| crystal | symmetry | case | method | remark | result |
|---|---|---|---|---|---|
| amorphous In-Ga-Zn-O (In:Ga:Zn = 1:4:1) | - | O atom (bonded to 1 In, 2 Ga and 1 Zn at 1.97 to 2.23 Å), quenched sample no. 3, free of defects | HSE06 on r2SCAN geometries | such values missed their lab check; a learned potential made the glass | C_Q (e²qQ/h) of ¹⁷O 1.75 MHz |
| amorphous Ga-Zn oxide (Ga:Zn = 1:1) | - | Ga atom (bonded to 4 O; 3.98 Å from the defect) at interstitial H (charge -1; as H on metal; nearest metals Ga at 1.5 Å, Zn at 2.1 Å, Ga at 2.7 Å, Zn at 2.9 Å and Ga at 3.1 Å) | HSE06 on r2SCAN geometries | such values missed their lab check; a learned potential made the glass; usually not the lowest form at this charge | ⁷¹Ga quadrupole coupling C_Q (eQV_zz/h) 11.2 MHz |
| first intermediate in HF-induced Ge–Si bond rupture in water for a Ge(SiH3)(OH)F–SiH3 cluster representing SiGe | - | 3 further explicit waters, etchant at 1 mol/L, associative path; at this point: adduct | B3LYP-D4/C-PCM | - | interatomic distance r(Ge-Si) for the bond to the departing group 2.396 angstrom |
| alpha-Al2O3 | R-3c, rhombohedral | pair made of a Cl-for-O substitution and a F-for-O substitution, charge -1, spin 1/2, about C1 symmetry, nucleus: Al with 1 F at 1.80 Å, 2 O at 1.87 to 1.94 Å and 1 Cl at 2.43 Å, part of the defect and with the most spin | DD-PBE0 on HSE06 geometries | this charge is never the stable one; the isotropic part lacks core polarization | isotropic component of the aluminum-27 hyperfine interaction 7.34 MHz; b(²⁷Al) = (A_∥ − A_iso)/2 45.5 MHz |